Calculated properties

compound, space group, case, method, remark, WF [eV], measured
Sb4Se3Te3, -, "Bi substituting for Te (site 2 of 3) in a sheet, 16.7% Bi", PBE, doubtful, 4.8, -
FeB-type titanium monosilicide(001) surface, Pnma, 5.0 Å thick layer, RPBE, -, 4.0, -
iron(111) surface, Fm-3m, 9.8 Å thick layer, PBE, doubtful, 4.5, "Fe (bcc, Im-3m): work function 4.81 eV (single crystal, (111) face, photoemission)"
MnP-type molybdenum monoarsenide(001) surface, -, 12.8 Å thick layer, PBEsol, -, 4.7, -
dinickel germanide(10-10) surface, P63/mmc, 3.5 Å thick layer, PBE, -, 4.5, -
L12 Ni3Fe, Pm-3m, "(111) surface, 4.0 Å film", PBEsol, -, 5.1, -
TiNbRu2(110) surface, P4/mmm, 8.6 Å thick layer, r2SCAN, -, 4.5, -
TiVSi4(010) surface, Amm2, 6.9 Å thick layer, optB88-vdW, -, 4.8, -
FeCoTe2, P-4m2, "sheet, 3 layers", LDA, doubtful, 4.2, -
Cs2GeCS, P-6m2, "(11-20) surface, 3.6 Å film", PBEsol, "doubtful: the cells may differ in a second way, such as a distortion that only some of them made, so their differences needn't come from the stated change", 3.6, -
Ba3Al2Si2, -, "(010) film, about 10 Å thick, with Sr for the outermost Ba", r2SCAN, -, 2.9, -
arsenopyrite-type RuSbTe(001) surface, P21/c, 12.1 Å thick layer, LDA, -, 4.9, -